Computed values

| crystal | space group | case | theory | strain energy [meV per atom] | σ (uniaxial, tension positive) [GPa] |
|---|---|---|---|---|---|
| CdZnSe2 | P-4m2 | -3% uniaxial strain along [001], other dimensions held | PBE+D3 | 4.890 | -2.322 |